DFT results

TiNiZn2 in F-43m, No. 216, (311) surface, non-spin-polarized by r²SCAN -> specific surface energy 1.92 J/m²
NaMn2FeO6 in Pnma, No. 62 by r2SCAN+U, with faces that a learned potential relaxed and DFT didn't -> formation energy of a 5 nm nanoparticle from MLIP-relaxed slabs (no DFT relaxation) -1.771 eV atom⁻¹
Ta14NbSn in Cmmm, No. 65 by r²SCAN -> atomic volume 18.2 A^3/atom
low-BaSi2O5 by r2SCAN+rVV10 -> area-weighted mean surface energy from the Wulff construction 1.05 J/m², fraction of the Wulff shape covered by the predominant {hkl} family 47 %, flatness of the Wulff construction 1.8, Wulff shape elongation 1.13, Wulff shape sphericity Ψ 0.85, formation energy of a 5-nanometer particle -3.077 eV atom⁻¹